First-principles data

AlInO3 in C2/m; r2SCAN (remark: doubtful: the cell and its end members may not have kept one structure); mixing energy relative to In2O3 and Al2O3 in the C2/m structure -15.76 meV atom⁻¹